Simulation summary

We ran HSE06+D3(BJ) on hexagonal InBNSb [P-6m2] and found that its theoretical electronic band gap is 0.00 eV. When cubic ordered Mg₀.₅Zn₀.₅Se [Fd-3m] is calculated with GGA-PBEsol, the theoretical electronic band gap is 0.33 eV. When orthorhombic ordered W₀.₅Mo₀.₅O₃ [Pmma] is calculated with GGA-PBE, the theoretical electronic band gap is 0.19 eV. When rock-salt SnTe [Fm-3m] is calculated with PBEsol+SOC, the theoretical electronic band gap is 0.20 eV. When SnTe (Fm-3m) is measured, the band gap is 0.3 eV (0 K). When rhombohedral Hf₂SiO [R-3m] is calculated with LDA, the theoretical electronic band gap is 0.00 eV. We ran GGA-PBE on cubic LiMg₂Tl [Fm-3m] and found that its theoretical electronic band gap is 0.00 eV. We ran RPBE on Sc2YN3 [P-3m1] (remark: doubtful: so small a gap may close between the k-points) and found that its theoretical electronic band gap is 0.06 eV. When HfTiSi2 [Pmc21] (-1% uniaxial strain along [010]) is calculated with GGA-PBE, the theoretical electronic band gap is 0.00 eV.